Computed values

HSE06 hybrid DFT gives a neutral Bi-on-Ta antisite in Ba2BiTaO6 (space group R-3, #148) (supercell of 40 atoms) a calculated energy gap between occupied and unoccupied states of 0.865 eV.
DFT (PBEsol) gives YScRh2Te2 (space group P-4m2, #115) a calculated E_gap of 0.43 eV.
MACE-MPA-0 (machine-learned potential) predicts that MgLaCu2Ga2 (space group P-3m1, #164) has a ΔHf of -0.40 eV atom⁻¹.
DFT (PBEsol) predicts that NiO2F (110) (space group C222_1, #20) (slab thickness = 4.0 Å) has a total magnetic moment per atom of 0.23 Bohr magnetons per atom.
optPBE-vdW predicts that Ta2CoIrGe2 (space group Cmm2) (remark: doubtful: it includes the strain energy of another functional's geometry) has a ΔHf of -0.19 eV atom⁻¹.
r2SCAN meta-GGA predicts that cubic titanium disulphide has an a-axis length of 9.813 Å.
r2SCAN+D4 gives strontium nitride fluoride (space group Fd-3m, #227) an electron band mass of 0.40 m₀.
HSE06 hybrid DFT predicts that CuIrS2 (11-20) (space group R-3m, #166) (slab thickness = 14.3 Å) has a calculated E_gap of 1.14 eV.
DFT (PBEsol) gives Hf5NbIn2 (100) (space group I4/mmm, #139) (slab thickness = 8.7 Å) a vacuum work function of 4.11 eV.
HSE12s gives Fe incorporated on the Ru sublattice in SRO327 (space group Ccce, #68) (sublattice concentration 1/8) a cell spin magnetic moment of 20 μ_B and a maximum local spin moment of 4.219 μ_B.
r2SCAN meta-GGA gives Ca2LaN2 (space group R-3m, #166) an a-axis length of 3.675 Å, a unit cell dimension c of 28.60 Å, a calculated density of 3.680 g/cm^3, a mean distance to the closest neighbouring atom of 2.487 Å and a minimum distance between any two atoms of 2.453 Å.
HSE06 hybrid DFT gives a neutral Sb vacancy defect (next to 4 In) in In7GaAs6Sb2 (space group Pm, #6) (supercell of 32 atoms) a calculated energy gap between occupied and unoccupied states of 0.000 eV.
HSE12s predicts that a neutral In vacancy defect (4-fold site) in In2Ga4N5As (space group P3, #143) (supercell of 36 atoms) (remark: doubtful) has a calculated largest spacing between adjacent energy levels near the Fermi level of 0.832 eV.
MS0 predicts that a neutral Ga vacancy defect in Sc2AgGa2 (space group P4/mbm, #127) (supercell of 30 atoms) has a DOS within ~0.4 eV of EF of 0.613 states/eV per atom.
r2SCAN+D3(BJ) predicts that the (010) surface of In3Al2As4Sb (space group Imm2) (4.3 Å film) has an EA of 3.56 eV.
DFT (PBEsol) gives a neutral Al vacancy defect in Ti2AlC (space group R3m, #160) (supercell of 64 atoms) a DOS within ~0.4 eV of EF of 0.484 states/eV per atom.
vdW-DF2 predicts that Lu incorporated on the La sublattice in SrLaAuIn (space group F-43m, #216) (sublattice concentration 1/8) has a DOS within ~0.4 eV of EF of 0.699 states/eV per atom.
WC gives Cu2MnSiS4 (100) (space group I-42m, #121) (slab thickness = 10.6 Å) (remark: doubtful: it includes the strain energy of another functional's geometry) a surface energy σ of 1.03 J/m².
HSE06 hybrid DFT gives MgTl2SiTe4 (100) (space group I-42m, #121) (slab thickness = 16.7 Å) an EA of 4.56 eV.
LC-ωPBE predicts that Se substituting for Te (site 3 of 5) in TlGe3SbTe5 (space group Cm) (1 in 15) has a calculated largest spacing between adjacent energy levels near the Fermi level of 4.105 eV and a calculated energy gap between occupied and unoccupied states of 4.105 eV.
HSE06 hybrid DFT gives Bi substituting for Te (next to 3 Pb and 3 Sn) in Pb3Sn2HgTe6 (space group P-1) (1 in 18) (remark: doubtful: it includes the strain energy of another functional's geometry) a substitutional energy of 1.31 eV.
vdW-DF predicts that a neutral C interstitial in NiC2N2S2 (space group C2/m, #12) (relative to the pure elements, supercell of 42 atoms) (remark: doubtful: it includes the strain energy of another functional's geometry) has an energy of formation of 2.33 eV.
r2SCAN+D3(BJ) predicts that a 2D sheet of Ti2VSn2S10 (space group C2/m, #12) (2-layer slab) has a mean distance to the closest neighbouring atom of 2.417 Å, a separation of the outermost nuclei along the surface normal of 8.925 Å and an avg. interlayer spacing of 5.819 Å.
r2SCAN meta-GGA gives a neutral Ga vacancy defect (site 1 of 3) in Sr2Pt3Ga4Sn (space group P-4m2, #115) (supercell of 30 atoms) a DOS within ~0.4 eV of EF of 0.417 states/eV per atom.
PET-OMat-S (machine-learned potential) predicts that magnesium boronitride (space group P6_3/m, #176) has a bulk modulus B of 129 GPa.
TM predicts that CaMg6Y2 (space group P6/mmm, #191) has a DOS within ~0.2 eV of EF of 0.929 states/eV per atom.
r2SCAN+rVV10 predicts that the (110) surface of NbNi2Al (space group P4/mmm) (9.8 Å film) has a vacuum work function of 4.46 eV.
r2SCAN meta-GGA predicts that neutral interstitial O in Ta4Al2CN (space group P-3m1, #164) (supercell of 32 atoms) has a DOS within ~0.4 eV of EF of 0.292 states/eV per atom.
vdW-DF-cx predicts that MgB2C2 (space group Pnnm, #58) has a calculated largest spacing between adjacent energy levels near the Fermi level of 1.312 eV and a calculated energy gap between occupied and unoccupied states of 1.312 eV.
r2SCAN+D3(BJ)-ATM gives neutral interstitial F in Mg2CdZn4O7 (space group Cm, #8) (supercell of 28 atoms) a calculated largest spacing between adjacent energy levels near the Fermi level of 1.753 eV and a calculated energy gap between occupied and unoccupied states of 0.000 eV.
r2SCAN meta-GGA predicts that SnGe2SiSeS7 (space group P1, #1) has a transverse acoustic velocity vT in polycrystalline form of 2.113 km s⁻¹ and an elastic-constant Debye temperature TD of 236.9 K.
r2SCAN meta-GGA gives K2Ni3Se4 (space group Fddd, #70) a calculated smallest direct gap of 0.747 eV.